First-principles data

With r2SCAN+rVV10//PBE0-D3(BJ), we obtain for the gas-phase reaction CH2CHNH2 → CH2CHNH + H a reaction enthalpy at 298 K of 351.2 kJ/mol.

Calculations on gaseous Ge(OEt)3 (name: triethoxogermanium) with ωB97M-V//ωB97X-D3(BJ) (remark: not checked against measurements) yield an IP_vert of 8.11 eV, an IE_ad of 6.75 eV, a vertical EA of 1.59 eV, an adiabatic electron affinity (AEA) of 2.68 eV and a VDE of the anion of 3.47 eV.

With CCSD(T)//PBE0-D3(BJ), we obtain for the gas-phase reaction Al(Me-amd)(C2H5)2 → Al(Me-amd)(C2H5) + C2H5 (Me-amd: N,N'-dimethylacetamidinate) (remark: not checked against measurements) a reaction enthalpy at 298 K of 332.5 kJ/mol.

With PBEsol on r2SCAN+rVV10 geometries, we obtain for a shorted capacitor of polar (Pca21) Hf0.5Zr0.5O2 (001) between CoAl(110) electrodes (8 cation planes thick, ordered alloy, CsCl-type CoAl strained to fit the film, abrupt single-domain model, polarization counted from cubic fluorite) (remark: the same calculation in r2SCAN+rVV10 missed its lab check; the electrode is strained by up to 6.9%; sensitive to spin; includes any change in the interface's bonding) a change in electron Schottky barrier height on polarization reversal (P away from minus toward the electrode) of -0.74 eV.